Simulation summary

We ran PBEsol ΔSCF on r2SCAN+rVV10 geometries on an O atom (in C10H10O3Sc; bonded to 2 O) of the adsorbed product of the step O-Sc(C5H5)2* + O3 → O-Sc(C5H5)(C5H5O3)* (earlier: ScCp3 binds at O-H and loses Cp as CpH) on α-cristobalite SiO2(101) with 4.9 single silanols per nm² (coverage 0.61 per nm²) (remark: its lab check passed, but had no case like this; the product may have lower forms; less sure, as electrons probably drifted into a level that the hole pulls down) and found that its core-level O 1s binding energy (from the vacuum level of the adsorbate-free surface, calibrated to one measured line) is 539.55 eV and its core-level O 1s binding-energy shift (relative to the substrate's own line) is 1.61 eV. When a surface O atom (bonded to W of the adsorbate; accepting an H bond from O; 0.7 Å above the adsorbate-free surface's top heavy atom) beside the adsorbed product of the step O-H* + WCl5 → O-WCl4* + HCl on hydroxylated monoclinic HfO2(-111), with 2.3 terminal OH and 2.3 bridging OH per nm² (coverage 0.76 per nm²) is calculated with HSE06 ΔSCF on r2SCAN+rVV10 geometries (remark: its lab check passed, but had no case like this; the product may have lower forms), the core-level O 1s binding energy (from the vacuum level of the adsorbate-free surface, calibrated to one measured line) is 536.26 eV and the core-level O 1s binding-energy shift (relative to the substrate's own line) is 1.07 eV.